crystal & space group & system & functional & remark & result \\
\hline
the gas-phase ligand exchange GeCl4 + SiH3N(CH3)2 → GeCl3N(CH3)2 + SiH3Cl & - & - & transition-state theory with Eckart tunneling on PW6B95-D3(BJ)//ωB97X-D3(BJ) & not checked against measurements; part of the path wasn't followed, so the barrier may be higher & log₁₀[k$_∞$(100 °C)/(cm³ molec⁻¹ s⁻¹)] -23.7; log₁₀[k$_∞$(200 °C)/(cm³ molec⁻¹ s⁻¹)] -22.1; log₁₀[k$_∞$(300 °C)/(cm³ molec⁻¹ s⁻¹)] -21.0; log₁₀[k$_∞$(400 °C)/(cm³ molec⁻¹ s⁻¹)] -20.1 \\
hydroxylated (-111) surface of monoclinic ZrO$_2$ with 4.5 bridging OH groups per nm² & - & N atom (in C9H17N2O3Zr; bonded to 2 C and Zr, and to Zr of the surface; one of 2 alike) of the adsorbed product of the step O-Zr(C5H5)(NMe2)2* + O3 → O-Zr(NMe2)2(C5H5O3)* (earlier: ZrCp(NMe2)3 binds at O-H and loses NMe2 as HNMe2), at a coverage of 0.75/nm² & PBEsol ΔSCF on r2SCAN+rVV10 geometries & not checked against measurements; the product may have lower forms & ΔBE(N 1s) relative to N bound to 2 C and Zr in CpZr(NMe2)3 vapor -0.38 eV \\
gas-phase ion-pair formation e⁻ + HfCl(NMe2) → Hf(NMe2)⁺ + Cl⁻ + e⁻ & - & - & PBE0-D3(BJ)//ωB97X-D3(BJ) & not checked against measurements; the spin-orbit correction may lower a closed shell slightly too much & thermochemical threshold E$_{th}$(0 K) 7.55 eV \\
unsupported (001) nanosheet comprising 2 cationic layers of t-HfO$_2$ (P42/nmc) & - & indexing cell 3.6 Å × 3.6 Å × 5.2 Å, H$_2$O uptake of 2 per 25 Å² per side & r2SCAN on r2SCAN+rVV10 geometries & not checked against measurements & ΔE$_{bulk}$ of the parent phase relative to the m-phase (P21/c) 147.5 meV per cation \\
bare Ru(0001) & - & reaction Ru(EtCp)(dmpd) → C14H19Ru* + H* (by C-H scission; Ru(EtCp)(dmpd) = (2,4-dimethylpentadienyl)(ethylcyclopentadienyl)ruthenium) at a full inhibitor layer of acetic acid (bound by AcOH → C2H3O2* + ½ H2; 7.6 per nm²), less one molecule per cell,, 1.57 nm² cell, gas at 10 Pa & transition-state theory on r2SCAN+rVV10 & not checked against measurements; a product has no bond to the surface, and might desorb; assumes that the H is carried off; with estimated vibrations & log10(net TOF / s⁻¹) at 150 °C, without competing reactions -12.3; log10(net TOF / s⁻¹) at 250 °C, without competing reactions -10.2; log10(net TOF / s⁻¹) at 350 °C, without competing reactions -8.7 \\
H2S adsorbed on TiN(111), with a full layer of NH in the places of the next N & - & coverage 1.08 per nm², intact & r2SCAN+rVV10 & an idealized termination & closest-contact distance between adsorbate H and surface H atoms not bonded to each other 2.05 Å; largest change in sulfur-hydrogen bond length on adsorption 0.010 Å \\
β-silicon nitride & - & O$_\text{i}$-H$_\text{i}$, charge 0, spin 1/2, about C1 symmetry, nucleus: Si with 4 N at 1.72 to 1.76 Å, 2.82 Å from the atom with the most spin & DD-PBE0 on HSE06 geometries & this charge is never the stable one; the isotropic part lacks core polarization & A$_{iso}$(²⁹Si) 7.70 MHz; anisotropic ²⁹Si hyperfine constant b (A∥ = a + 2b) -0.85 MHz \\
amorphous InGaZnO$_4$ quenched at 3 K/ps & - & O atom (bonded to 1 Ga and 3 Zn; 2.79 Å from the defect) at an O vacancy holding one H (charge +1; as H on metal; the missing O was bonded to 2 Ga and 1 Zn; nearest metals Ga at 1.8 Å, Ga at 2.0 Å, Zn at 2.7 Å, Zn at 2.9 Å and Zn at 3.2 Å) & LAK on r2SCAN geometries & such values missed their lab check; a learned potential made the glass & electric quadrupole coupling constant C_Q of the O-17 nucleus 2.41 MHz \\
otherwise H-terminated Si(001)-2×1 & - & band of the antisymmetric Si-H stretch of SiH3 bonded to Si (2 modes per cell) at the reacting site after the step Si2H6(g) → SiH3* + SiH3* (at the two atoms of one dimer (bare Si and bare Ge)), 2.4 nm² surface cell & r2SCAN+rVV10 & the product may have lower forms & average length of the bonds undergoing the stretching vibration 1.486 Å; axial component of the bond's Cartesian interatomic force constant 16.5 eV/Å² \\
polar orthorhombic (Pca21) HfO2 with Sn on 3.12% of the cation sites and uncompensated vacancies on 1.56% of the O sites & - & stress-free, one quasi-random Hf31SnO63 cell & r2SCAN+rVV10 & - & volume/cation 33.17 Å3; average anion off-centring along the polar direction, relative to the fluorite sites 0.281 Å \\
Mo(111) slab with a NO adsorbate layer & - & supercell area of 1.2 nm² & r2SCAN+rVV10//rev-vdW-DF2 & the surface itself rearranges; at best metastable in rev-vdW-DF2; a forced packing, past saturation & average chemisorption or physisorption energy per adsorbate at 17.5 per nm², negative if bound -2.18 eV \\
clean copper (111) surface & - & reaction [C6H5N]H* + RuO4 → [C6H5N]ORuO2(OH)* at a full inhibitor layer of aniline (bound by aniline → C6H6N* + ½ H2; 5.4 per nm²), less one molecule per cell,, surface cell area 1.48 nm² & r2SCAN+rVV10 & not checked against measurements; the adsorbed precursor is ionized, so this holds only at about one per cell & energy barrier with respect to the adsorbed state 0.97 eV \\
amorphous SiO$_2$ surface with OH at an areal density of 4.1 nm⁻² & - & O atom (in a molecule with no bond to the surface; bonded to C and Si; accepting an H bond from O) of intact adsorbed SiMe3(OMe), at a coverage of 0.69/nm² & PBEsol ΔSCF on r2SCAN+rVV10 geometries & not checked against measurements; one small patch, and a learned potential made the glass; the surface is metastable, as it has a lower form & core-level O 1s binding-energy shift (relative to O bonded to C and Si in gaseous SiMe3(OMe)) 0.06 eV \\
amorphous In-Ga oxide (In:Ga = 3:1) & - & O atom (neighbours Ga at 1.78 Å (which has 4 O), In at 2.15 Å (6 O), In at 2.15 Å (5 O); 3.81 Å from the defect) at interstitial H (charge -1; as H on metal; nearest metals In at 1.8 Å, In at 1.9 Å, Ga at 3.1 Å, In at 3.2 Å and In at 3.4 Å) & r2SCAN ΔSCF & not checked against measurements; a learned potential made the glass; usually not the lowest form at this charge; includes a lasting rearrangement of the glass; without the cell's charged background, about 0.2 eV higher per unit of positive charge & O 1s XPS binding energy shift vs. the mean over O atoms in the defect-free film -0.06 eV \\
gaseous IrH(SiH3)Cl3 & - & - & ωB97M-V//ωB97X-D3(BJ) & a ground state's spin is unsure; a species has a lower, rearranged form; strong spin-orbit coupling is left out & triplet energy relative to the singlet state 16.5 kJ/mol \\
the reaction TiCp2* → Ti(Cp)* + (Cp)* on Si-terminated C54-TiSi2(111) & - & - & harmonic transition-state theory on RPBE//rev-vdW-DF2 & DFT didn't follow the whole path & log10(k$_f$/s⁻¹) at 200 °C -0.4; log10(k$_f$/s⁻¹) at 300 °C 1.8; log10(k$_f$/s⁻¹) at 400 °C 3.4 \\
clean AlN(10-10) & - & reaction N2H4(g) → N2H3* + H* (dissociative adsorption; N2H3 goes to the Al atom and H to the N atom) at two bonded surface atoms (bare Al and bare N), 1.23 nm² cell & r2SCAN+rVV10 & this method missed its lab check on barriers & activation energy with respect to the adsorbed reactant 0.48 eV; TS energy vs. separated reactants -2.22 eV; backward reaction barrier 1.49 eV \\
HfO$_2$ (polar orthorhombic, No. 29) doped with Y on 12.5% of cation sites and F on 6.25% of anion sites & - & 0 GPa, one Hf$_{28}$Y$_4$O$_{60}$F$_4$ quasirandom supercell, lowest of the unconstrained ferroelectric switching paths found, 32 formula units & r2SCAN+rVV10 & not checked against measurements & ΔE$_{sw}$ (switching barrier) 58.4 meV per formula unit \\
the aqueous cleavage of the Si-O bond of Si(OSiH3)2(OH)-OSiH3 (a cluster model of SiO2) by acid hydrolysis with H3O⁺ & - & 3 further explicit waters, etchant at 1 mol/L, associative path & LC-ωPBE-D3(BJ)/SMD//B3LYP-D4 & this method missed its lab check; the change with temperature is unreliable; probably too high, as the hydronium must stay beside the bond & log10 of the reaction rate per bond in 1/s from the Eyring equation at 80 °C with 1 M etchant -2.3; log10 of the reaction rate per bond in 1/s from the Eyring equation at 160 °C with 1 M etchant -1.4 \\
wurtzite beryllium oxide & No. 186 & V$_\text{O}$-F$_\text{O}$, charge +1, atom: O with 4 Be at 1.59 to 1.67 Å, 2.7 Å from the defect & PBEsol ΔSCF on r2SCAN geometries & such values missed their lab check & E$_B$(O 1s) − E$_B$(O 1s, perfect crystal) 0.67 eV \\
gas-phase ion-pair formation e⁻ + AlMeBr2 → AlBr2⁻ + CH3⁺ + e⁻ & - & - & r2SCAN-D4//ωB97X-D3(BJ) & not checked against measurements & thermochemical threshold E$_{th}$(0 K) 11.13 eV \\
gas-phase dissociative attachment (e + BH$_2$(NH$_2$) → NH$_2$⁻ + BH$_2$) & - & - & CCSD(T)//ωB97X-D3(BJ) & not checked against measurements & thermochemical threshold E$_{th}$(0 K) 5.29 eV \\
alpha-germanium selenide & - & point defect Ni$_\text{Ge}$ & HSE06 & - & nearest-neighbor Ni-Se distance (charge state 0) 2.36 Å; Ni off-site displacement, q = 0 0.43 Å; nearest-neighbor Ni-Se distance (charge state -1) 2.34 Å; Ni off-site displacement, q = -1 0.83 Å \\
non-crystalline Ga-Zn oxide of metal composition Ga:Zn = 1:2 & - & O atom (bonded to 2 Ga and 1 Zn at 1.86 to 1.93 Å), pristine, quenched model 1 & HSE06 on r2SCAN geometries & such values missed their lab check; a learned potential made the glass & electric quadrupole coupling constant C_Q of the O-17 nucleus 5.89 MHz \\